r2SCAN gives tetragonal V8Sn in I4/mmm a net moment of 0.00 μB per atom.
r2SCAN predicts that monoclinic BaSrRhO3 in C2/m has a states at the Fermi level per eV per atom of its element (Ba 5d) of 0.020, a states at the Fermi level per eV per atom of its element (Sr 4d) of 0.017, a states at the Fermi level per eV per atom of its element (Rh 4d) of 0.64 and a states at the Fermi level per eV per atom of its element (O 2p) of 0.085.
r2SCAN+U gives Cs2NaTi3F12 in R-3m a mean Bader basin volume (Cs) of 39.6 Å³, a mean Bader basin volume (Na) of 8.1 Å³, a mean Bader basin volume (Ti) of 8.1 Å³ and a mean Bader basin volume (F) of 16.1 Å³.
r2SCAN predicts that tetragonal LaNi4Cu8 in I4/mmm has an absorption of a small sphere in water (400 to 700 nm) of 16 μm²/μm³ and an absorption of a small sphere in water (700 to 1350 nm) of 5.2 μm²/μm³.
r2SCAN+rVV10 shifted to the HSE06 gap predicts that monoclinic CeIn2PuSe4 in P2/m has a refractive index at long wavelengths of 2.76, an electronic permittivity of 7.64, a refractive index at 589 nm of 3.13, a birefringence at long wavelengths of 0.024, a birefringence at 589 nm of 0.121 and an onset of direct absorption at 1 per μm of 1.52 eV.
r2SCAN predicts that cubic Y3Fe6Al2 in Im-3m has an energy of formation of -0.10 eV per atom.
HSE06 predicts that triclinic CuTiF6 (copper(II) hexafluorotitanate) in P-1 has a calculated least direct gap of 4.54 eV.
When LaRhO3 (Pnma) is measured, the density is 7.866 g/cm³ (perovskite, from unit-cell volume). r2SCAN predicts that orthorhombic lanthanum rhodate has an energy above hull of 0.0 meV/atom, a cohesive energy of 5.97 eV/atom and a density of 7.68 g/cm³.